First-principles data

| Compound | Case | Method | Remark | Initial-state In 1s binding-energy shift (relative to its element's mean in the defect-free film) [eV] | Initial-state In 1s binding-energy shift (relative to the same atom without the defect) [eV] |
|---|---|---|---|---|---|
| amorphous InGaZnO4 | In atom (bonded to 5 O; 2.76 Å from the defect) at an O vacancy holding one H (charge -1; as H on metal; the missing O was bonded to 2 In and 1 Ga; nearest metals Ga at 2.1 Å, Ga at 2.3 Å, In at 2.6 Å, In at 2.8 Å and In at 3.5 Å) | r2SCAN | not checked against measurements; a learned potential made the glass; it may ionize in a larger cell; metals trap two of the electrons, and in HSE06 such forms are almost never as stable as charge +1; without the cell's charged background, about 0.2 eV higher per unit of positive charge; with the core hole its sign may differ | 0.04 | 0.12 |